MgFe2Pd9 [I4/mmm, No. 139], I4/mmm configuration, 67% heteroatomic pairs
functional: GGA-PBEsol
net spin moment: 0.70 Bohr magnetons per atom

InB3N2P2 [Pmm2, No. 25]
functional: r2SCAN+rVV10
reflectance at 589 nm: 32.61 %
real refractive index (589 nm): 3.071
589 nm extinction coefficient: 1.286
real refractive index (193 nm): 2.262
193 nm extinction coefficient: 0.679

Nb2RuCu3 [P63/mmc, No. 194], cell parameters taken from Nb2RuAl3
functional: LDA
mean density of states in a window of roughly ±0.4 eV centred on EF: 1.242 states/eV per atom

A15 V3Sn
functional: r2SCAN-L
remark: doubtful: the average over energy may be far from the value at the Fermi level itself, and can even change the other way
mean density of states in a window of roughly ±0.2 eV centred on EF: 1.538 states/eV per atom

LaPdMnGe2 [I-4m2], spins up-up-down
functional: AM05
remark: doubtful
energy relative to the solution from a ferromagnetic initial guess: 20.15 meV per Mn atom

Sc4InGaN2 [P-6m2, No. 187]
functional: r²SCAN
mean density of states in a window of roughly ±0.2 eV centred on EF: 0.500 states/eV per atom
VRH shear modulus G: 79.08 GPa
Hill-averaged Young's modulus: 192.3 GPa
elastic modulus C11: 224.5 GPa
elastic modulus C12: 61.42 GPa
elastic modulus C13: 55.48 GPa

Cd2HgSe2Te [P3m1, No. 156]
functional: MACE-MPA-0 (machine-learned potential)
elastic modulus C44: 11.90 GPa
Hill-averaged Poisson ratio: 0.341
polycrystalline longitudinal elastic wave velocity vl: 3.042 km/s
vt (polycrystal): 1.495 km/s
Debye characteristic temperature from elastic data: 156.6 K

Ag2NiGeSe4 [I-4, No. 82], collinear AFM, moments changing sign from one (001) plane to the next
functional: GGA-PBEsol
density ρ: 5.991 g cm⁻³
nearest-neighbor distance averaged over all atoms: 2.376 Å